First-principles data

PbHgS2 in P-4m2 was studied in DFT-PBEsol (remark: doubtful: two programs disagree under PBEsol), where its hole mass (harmonic mean over directions) equals 0.861 m_e.
GaInLi2Ag4 in P4/mmm was studied in DFT-r2SCAN, where its volume equals 16.7 Å³/atom.
Within DFT-HSE06, V2SSeTe2 in R3m (in the Zr2SSeTe2 lattice) is found to have a magnetic moment of 0.34 μB/atom.
ZrSiC2 in R3m was studied in DFT-PBEsol (remark: without LO-TO splitting), where its highest zone-center phonon equals 819 cm-1.
Within r²SCAN+rVV10, Nb3WSe4Te4 in P3m1 is found to have a volume of 24.2 Å³/atom.
InCu3Au2 in P-6m2 was studied in r²SCAN+SOC (remark: doubtful: it includes the strain energy of another functional's geometry), where its formation energy equals 0.12 eV/atom.
Within DFT (LDA), Ir2VTa in I-4m2 is found to have a theoretical band gap of 0.00 eV.
Within DFT-r2SCAN, SnIn2ZnP4 in I-42m is found to have a lattice constant a of 5.776 Å, a lattice constant c of 11.59 Å, a density of 4.618 g/cm³ and a mean distance to the nearest neighbour of 2.451 Å.
HfSn2S3Se3 in P3m1 was studied in PET-OMat-S+D3(BJ) (machine-learned potential), where its elastic constant C44 equals 9.78 GPa and its Poisson's ratio (Hill average) equals 0.254.
Within WC, SnRh7 in Fm-3m is found to have a formation energy of -0.13 eV/atom.
Ga2V2Y in I4/mmm (at 10 gigapascals) was studied in HISS, where its theoretical band gap equals 0.00 eV.
Within rSCAN, InSc7 in Fm-3m is found to have a formation energy of -0.12 eV/atom.
InY4Ga3 in P4/mmm was studied in DFT-r2SCAN, where its density of states within about 0.2 eV of the Fermi level equals 0.425 states/eV per atom.
GeSi5 in I-4m2 (-2% uniaxial deformation along [110]) was studied in HSE12s, where its theoretical band gap equals 0.78 eV.
Within DFT-HSE06, TlNaRb2I4 in P2/m is found to have a density of 4.133 g/cm³, a mean distance to the nearest neighbour of 3.479 Å, a lattice constant a of 8.740 Å, a lattice constant b of 5.034 Å, a lattice constant c of 8.761 Å and a β of the conventional cell of 109.2 °.
Within optB88-vdW, HfTiMoZn in P4mm is found to have a formation energy of -0.21 eV/atom.
Within WC, SrAl2S4 in I422 is found to have a theoretical smallest direct gap of 3.891 eV.
Within DFT (LDA), Ru2IrNb3 in P4/mmm is found to have a density of states within about 0.2 eV of the Fermi level of 0.896 states/eV per atom.
Within r²SCAN+rVV10+SOC, ScAgCsFrCl6 in F-43m is found to have a formation energy of -2.17 eV/atom.
AuPd2Sc3 in P4/mmm was studied in MACE-MPA-0 (machine-learned potential), where its bulk modulus equals 92 GPa.
Within HSE03, rock-salt TiC in Fm-3m (+0.75% uniaxial strain along [001]) is found to have a density of states within about 0.2 eV of the Fermi level of 0.104 states/eV per atom, an energy relative to the unstrained cell of 0.819 meV/atom and a uniaxial stress, positive in tension of 3.551 GPa.
HfZr2O in Cmmm (on the lattice of HfTi2O) was studied in LAK, where its density of states within about 0.2 eV of the Fermi level equals 0.317 states/eV per atom and its mean Fermi velocity equals 6.002 10⁵ m/s.
Al2Sc6O in Fm-3m was studied in TM, where its density of states within about 0.2 eV of the Fermi level equals 1.016 states/eV per atom.
Within DFT-PBEsol, SnNiSb in Pmn2_1 is found to have a formation energy of -0.22 eV/atom.